Calculated properties

Task: estimate the DFT (PBEsol) result for Si2GeSn(11-20) surface (P3m1) (H-passivated thin film, t = 4.0 Å).
Answer: CBM depth below vacuum 2.95 eV

Task: estimate the optB88-vdW result for a neutral Te vacancy (next to 3 Bi) in a sheet of GeBiSbTe4 (28-atom cell) (remark: doubtful).
Answer: CBM depth below vacuum 4.49 eV

Q: What does PBE+D3 give for a two-dimensional (2D) nanosheet of hexagonal gallium(II) telluride (P63/mmc) (1-layer)?
A: The CBM depth below vacuum is 3.80 eV.

Q: What does DFT (PBE) give for Mg2Zn3O5(100) surface (C2/m) (thickness t = 6.8 Å)?
A: The CBM depth below vacuum is 3.89 eV.